Computed values

When B6Na2O11Zn (C2/c) is calculated with r2SCAN meta-GGA, the rms displacement at 298 K (Na, a) is 0.123 Å, the rms displacement at 298 K (Na, b) is 0.135 Å, the rms displacement at 298 K (Na, c) is 0.126 Å, the rms displacement at 298 K (Zn, a) is 0.199 Å, the rms displacement at 298 K (Zn, b) is 0.093 Å and the rms displacement at 298 K (Zn, c) is 0.094 Å.

We ran r²SCAN+U on B2BaMnO6 (R-3) and found that its vibrational free energy (50 K) is 96 meV/atom, its vibrational free energy (100 K) is 95 meV/atom, its vibrational free energy (200 K) is 87 meV/atom, its vibrational free energy (298 K) is 74 meV/atom, its vibrational free energy (600 K) is 2 meV/atom and its vibrational free energy (1000 K) is -144 meV/atom.

We ran r²SCAN+U on Co2CuF6 (P42/mnm) and found that its percent change of axes for 1 percent of volume (a) is 0.39 and its percent change of axes for 1 percent of volume (c) is 0.22.

When ordered TiGe0.25Si0.75 (P21/m) is calculated with r2SCAN meta-GGA, the vibrational free energy (50 K) is 51 meV/atom, the vibrational free energy (100 K) is 50 meV/atom, the vibrational free energy (200 K) is 40 meV/atom, the vibrational free energy (298 K) is 22 meV/atom, the vibrational free energy (600 K) is -73 meV/atom and the vibrational free energy (1000 K) is -257 meV/atom.

We ran r2SCAN meta-GGA on Pr4S12Si3 (R3c) and found that its rms displacement along one axis at 0 K (Pr) is 0.040 Å, its rms displacement along one axis at 0 K (Si) is 0.048 Å and its rms displacement along one axis at 0 K (S) is 0.054 Å.

When Cu2S4SrTi (I222) is calculated with HSE06 hybrid DFT, the electronic permittivity is 6.65, the refractive index is 2.58, the birefringence is 0.106, the reflectance below the gap is 0.195 and the electronic polarisability is 26.5 Å³ per formula unit.

When MnP-type AsMo is calculated with r2SCAN meta-GGA, the rms displacement at 298 K (Mo, a) is 0.060 Å, the rms displacement at 298 K (Mo, b) is 0.069 Å, the rms displacement at 298 K (Mo, c) is 0.059 Å, the rms displacement at 298 K (As, a) is 0.066 Å, the rms displacement at 298 K (As, b) is 0.063 Å and the rms displacement at 298 K (As, c) is 0.065 Å.

We ran HSE06+SOC on valence-band holes in BiNbO4 (C2/c) and found that its Seebeck coefficient at 900 K (doping 1e+18 per cm³) is 730 μV/K, its Seebeck coefficient at 900 K (doping 1e+19 per cm³) is 532 μV/K, its Seebeck coefficient at 900 K (doping 1e+20 per cm³) is 335 μV/K and its Seebeck coefficient at 900 K (doping 1e+21 per cm³) is 147 μV/K.

When C2GdKO6 (C2/c) is calculated with r2SCAN meta-GGA, the energy above hull is 0.0 meV/atom, the cohesive energy is 6.01 eV/atom and the density is 3.94 g/cm³.

We ran r²SCAN+SOC on valence-band holes in PbFCl-type BrCaH and found that its highest power factor over relaxation time (300 K) is 7.2 ×10¹⁰ W/(m K² s), its highest power factor over relaxation time (600 K) is 29 ×10¹⁰ W/(m K² s) and its highest power factor over relaxation time (900 K) is 50 ×10¹⁰ W/(m K² s).

When HfZr2Se6 (P-3m1) is calculated with r²SCAN+rVV10 and r²SCAN, the electron Frohlich coupling is 1.26, the electron polaron binding is 33 meV, the electron polaron mass is 0.71 m_e, the hole Frohlich coupling is 1.45, the hole polaron binding is 40 meV and the mean longitudinal polar phonon is 26 meV.

We ran r2SCAN meta-GGA on half-Heusler PtSbSc (T = 300 K) and found that its lattice thermal conductivity is 12 W/(m K), its isotopically pure lattice thermal conductivity is 12 W/(m K), its lattice thermal conductivity in 100 nm grains is 6.3 W/(m K), its lattice thermal diffusivity is 6.6 mm²/s, its isochoric heat capacity is 1.84 MJ/(m³ K) and its heat capacity weighted anharmonic linewidth percent of frequency is 0.64.

When K2MnF4 (I4/mmm) is calculated with r²SCAN+U, the formation energy is -3.01 eV/atom.

When KCuS (Pnma) is calculated with r²SCAN+rVV10, the mean on site force constant (K) is 33 N/m, the mean on site force constant (Cu) is 122 N/m and the mean on site force constant (S) is 137 N/m.

When Ca2PdZn2 (Immm) is calculated with r2SCAN meta-GGA, the superconducting temperature at other mu star (0.10) is 0.64 K and the superconducting temperature at other mu star (0.16) is 0.11 K.

We ran r2SCAN meta-GGA on ordered Ba0.5Ca0.5Ga2O4 (Imm2) (remark: signs depend on the cell's orientation) and found that its second-harmonic coefficient (d33) is -1.60 pm/V, its second-harmonic coefficient (d32) is 1.01 pm/V and its second-harmonic coefficient (d31) is 0.55 pm/V.

We ran HSE06+SOC on electrons in the conduction band of N2OZr2 (P1) and found that its Seebeck coefficient at 600 K (doping 1e+18 per cm³) is -524 μV/K, its Seebeck coefficient at 600 K (doping 1e+19 per cm³) is -328 μV/K, its Seebeck coefficient at 600 K (doping 1e+20 per cm³) is -147 μV/K and its Seebeck coefficient at 600 K (doping 1e+21 per cm³) is -34 μV/K.

When B2MgO4 (Pbcn) is calculated with r2SCAN meta-GGA, the rms displacement along one axis at 298 K (Mg) is 0.103 Å, the rms displacement along one axis at 298 K (B) is 0.087 Å and the rms displacement along one axis at 298 K (O) is 0.098 Å.

When Ag2CdSSe3Si (Cm) is calculated with r²SCAN and r²SCAN+rVV10, the electronic permittivity is 6.84, the ionic permittivity is 3.04, the refractive index is 2.62, the birefringence is 0.070, the reflectance below the gap is 0.200 and the electronic polarisability is 30.7 Å³ per formula unit.

We ran r2SCAN meta-GGA on ZrAl3-type Pd3In (I4/mmm) (at 300 K) (remark: metallic, and in good metals electrons carry most of the heat; the lattice part leaves out scattering by electrons, so may be too high) and found that its electronic thermal conductivity by Wiedemann Franz at 300 K is 85 W/(m K), its lattice thermal conductivity is 5.5 W/(m K), its isotopically pure lattice thermal conductivity is 5.6 W/(m K), its lattice thermal conductivity in 100 nm grains is 4.6 W/(m K), its lattice thermal diffusivity is 2.2 mm²/s, its isochoric heat capacity is 2.50 MJ/(m³ K) and its heat capacity weighted anharmonic linewidth percent of frequency is 2.3.

We ran r²SCAN+U on CaTi2O4-type Cr2MgO4 (T = 300 K) and found that its frequency below which heat is carried in 100 nm grains (50%) is 148 cm-1 and its frequency below which heat is carried in 100 nm grains (90%) is 333 cm-1.

We ran r²SCAN+SOC on ordered Mg0.2Zn0.8O (P3m1) and found that its undoped carriers of each sign (900 K) is 8.9e+15 per cm³.

When CdZnSn2Sb4 (I-4) is calculated with r²SCAN+rVV10, the rms displacement along one axis at 0 K (Cd) is 0.047 Å, the rms displacement along one axis at 0 K (Zn) is 0.051 Å, the rms displacement along one axis at 0 K (Sn) is 0.041 Å and the rms displacement along one axis at 0 K (Sb) is 0.041 Å.

We ran r2SCAN meta-GGA on ordered TiGe1.5Si0.5 (Pmma) (T = 300 K) and found that its frequency below which heat is carried (50%) is 86 cm-1 and its frequency below which heat is carried (90%) is 189 cm-1.